Simulation summary

compound, symmetry, system, theory, ΔEf [eV per atom]
Sc8AsP5Se2, Immm, -, PBEsol, -1.62
Mn2CoPtNi2, P4mm, -, PET-OMat-S (machine-learned potential), -0.05
Cu₆Se, No. 166, -, PBEsol, 0.10
TiW₂CrN₄, No. 156, ordered P3m1 structure with 14% unlike-atom pairs, PBEsol, -0.83